Computed values

## LiTlZrF6 (P312)
PET-OMat-S (machine-learned potential) results
remark: without LO-TO splitting
highest optical phonon frequency at Γ: 554 cm⁻¹

## 2-MnP4, -1% isotropic strain within the (010) plane
DFT-LDA results
energy relative to the unstrained structure: 3.861 meV per atom
mean in-plane stress σ_∥ (positive = tensile): -4.534 GPa

## TiMoCu (P4/nmm)
DFT (PBEsol) results
atomic volume: 14.2 Å3/atom

## K2AuBr2Cl2 (Cmmm)
vdW-DF3-opt1 results
atomic volume: 29.6 Å3/atom